First-principles data

r2SCAN gives BaSr2TiO5 (P4/mmm, tetragonal) a volumetric mass density of 5.28 g/cc, a decomposition energy ΔEd (compound minus competing phases) of 39 meV/atom and a cohesion energy of 5.93 eV per atom.

r2SCAN predicts that HgBe2F6 (C2/c) has a volumetric mass density of 4.84 g/cc and a cohesion energy of 4.32 eV per atom.

r2SCAN gives ZrGeTe3Se (P21/m, monoclinic) a volumetric mass density of 5.46 g/cc, a decomposition energy ΔEd (compound minus competing phases) of 26 meV/atom and a cohesion energy of 3.83 eV per atom.

r2SCAN predicts that Na2PbSnF6 (R3, rhombohedral) has a volumetric mass density of 5.09 g/cc, a decomposition energy ΔEd (compound minus competing phases) of 36 meV/atom and a cohesion energy of 4.01 eV per atom.

r2SCAN predicts that ScCd3 (P63/mmc, hexagonal) has a volumetric mass density of 7.52 g/cc, a decomposition energy ΔEd (compound minus competing phases) of -26 meV/atom, a cohesion energy of 2.05 eV per atom and a density of states at the Fermi energy of 0.55 per eV per atom.

r²SCAN+rVV10 predicts that Cu2WTe4 (I-42m, tetragonal) has a volumetric mass density of 7.01 g/cc, a decomposition energy ΔEd (compound minus competing phases) of 34 meV/atom and a cohesion energy of 3.87 eV per atom.

r2SCAN gives Na2SiO3 (Cmc21, orthorhombic) a volumetric mass density of 2.65 g/cc, a decomposition energy ΔEd (compound minus competing phases) of -46 meV/atom and a cohesion energy of 5.11 eV per atom. When it is measured, the density is 2.61 g/cm³ (orthorhombic, 293 K).

r2SCAN gives CoSCl8 (I212121, orthorhombic) a volumetric mass density of 2.42 g/cc, a decomposition energy ΔEd (compound minus competing phases) of 50 meV/atom and a cohesion energy of 2.25 eV per atom.

r2SCAN predicts that W3Mo4Mn (Im-3m, cubic) has a volumetric mass density of 13.29 g/cc, a decomposition energy ΔEd (compound minus competing phases) of 51 meV/atom, a cohesion energy of 6.16 eV per atom and a density of states at the Fermi energy of 0.51 per eV per atom.

r²SCAN+rVV10 gives Tl2BaIn2I6 (I4/mmm, tetragonal) a volumetric mass density of 5.85 g/cc and a cohesion energy of 2.88 eV per atom.

r2SCAN gives URhC2 (Pmmn, orthorhombic) a volumetric mass density of 11.94 g/cc, a cohesion energy of 6.71 eV per atom and a density of states at the Fermi energy of 0.523 per eV per atom.

r²SCAN+rVV10 gives Tl6TeS2 (P31m, trigonal) a volumetric mass density of 8.53 g/cc, a decomposition energy ΔEd (compound minus competing phases) of 7 meV/atom and a cohesion energy of 2.92 eV per atom.

r²SCAN+rVV10 gives Tl3(HSeO3)(SeO4)·2H2O (P1, triclinic) a volumetric mass density of 5.61 g/cc, a decomposition energy ΔEd (compound minus competing phases) of 26 meV/atom and a cohesion energy of 3.57 eV per atom.

r2SCAN predicts that Mo6Be2C7 (R-3m, rhombohedral) has a volumetric mass density of 7.85 g/cc, a decomposition energy ΔEd (compound minus competing phases) of 8 meV/atom, a cohesion energy of 6.48 eV per atom and a density of states at the Fermi energy of 0.21 per eV per atom.

r2SCAN gives RaNbVN4 (I4mm, tetragonal) a volumetric mass density of 6.26 g/cc and a cohesion energy of 5.64 eV per atom.

r²SCAN+D4 predicts that TeSe (P3221) has a volumetric mass density of 5.54 g/cc and a decomposition energy ΔEd (compound minus competing phases) of -1 meV/atom.

r²SCAN+D4 predicts that Ga3(NH3)2Cl7 (P1, triclinic) has a volumetric mass density of 2.40 g/cc.

r2SCAN gives LiZrSi (P4/nmm, tetragonal) a volumetric mass density of 4.07 g/cc, a cohesion energy of 4.57 eV per atom and a density of states at the Fermi energy of 0.465 per eV per atom.

r²SCAN+rVV10 predicts that K4HgSb2 (R-3m, rhombohedral) has a volumetric mass density of 3.28 g/cc, a decomposition energy ΔEd (compound minus competing phases) of -37 meV/atom and a cohesion energy of 1.98 eV per atom.

r2SCAN gives Ba2FeIO6 (Fm-3m) a volumetric mass density of 6.52 g/cc, a decomposition energy ΔEd (compound minus competing phases) of 146 meV/atom and a cohesion energy of 4.53 eV per atom.

r2SCAN predicts that Li4H (Pm-3m) has a volumetric mass density of 0.63 g/cc, a decomposition energy ΔEd (compound minus competing phases) of 122 meV/atom, a cohesion energy of 1.79 eV per atom and a density of states at the Fermi energy of 0.38 per eV per atom.

r2SCAN predicts that Cs2K8U5O20 (C2/m, monoclinic) has a volumetric mass density of 5.41 g/cc, a decomposition energy ΔEd (compound minus competing phases) of 8 meV/atom and a cohesion energy of 5.48 eV per atom.

PBE predicts that Pa2Zn (I4/mcm, tetragonal) has a volumetric mass density of 12.83 g/cc, a decomposition energy ΔEd (compound minus competing phases) of 79 meV/atom, a cohesion energy of 4.97 eV per atom and a density of states at the Fermi energy of 2.12 per eV per atom.

r²SCAN+rVV10 gives Mg2NiPtSb2 (P-4m2, tetragonal) a volumetric mass density of 7.81 g/cc, a decomposition energy ΔEd (compound minus competing phases) of 1 meV/atom, a cohesion energy of 3.97 eV per atom and a density of states at the Fermi energy of 0.37 per eV per atom.

r²SCAN+rVV10 gives AgGaCl5 (I-4, tetragonal) a volumetric mass density of 3.57 g/cc, a decomposition energy ΔEd (compound minus competing phases) of 20 meV/atom, a cohesion energy of 2.84 eV per atom and a density of states at the Fermi energy of 0.14 per eV per atom.

r2SCAN gives ScVGeH (I4/mmm) a volumetric mass density of 5.42 g/cc, a cohesion energy of 4.37 eV per atom and a density of states at the Fermi energy of 0.32 per eV per atom.

r2SCAN gives LiMg2Zr (Fm-3m, cubic) a volumetric mass density of 2.83 g/cc, a decomposition energy ΔEd (compound minus competing phases) of 238 meV/atom, a cohesion energy of 2.48 eV per atom and a density of states at the Fermi energy of 0.37 per eV per atom.

PBEsol gives ReBe2 (Fd-3m, cubic) a volumetric mass density of 11.72 g/cc and a density of states at the Fermi energy of 0.34 per eV per atom. Experimentally, ReBe2 (P63/mmc) has a density of 11.632 g/cm³ (X-ray density).

r2SCAN predicts that PtSe2 (P-3m1, trigonal) has a volumetric mass density of 8.40 g/cc, a decomposition energy ΔEd (compound minus competing phases) of -114 meV/atom and a cohesion energy of 4.04 eV per atom. Experiment gives PtSe2 (P-3m1) a density of 9.53 g/cm³.

r²SCAN+rVV10 predicts that La2IrI (P-3m1, trigonal) has a volumetric mass density of 7.75 g/cc, a decomposition energy ΔEd (compound minus competing phases) of 63 meV/atom, a cohesion energy of 5.55 eV per atom and a density of states at the Fermi energy of 0.48 per eV per atom.

r2SCAN gives Ba2PdAl7 (P4mm, tetragonal) a volumetric mass density of 4.12 g/cc, a decomposition energy ΔEd (compound minus competing phases) of 37 meV/atom, a cohesion energy of 3.72 eV per atom and a density of states at the Fermi energy of 0.40 per eV per atom.

PBEsol predicts that SrPb(CO3)2 (R3m, rhombohedral) has a volumetric mass density of 5.36 g/cc.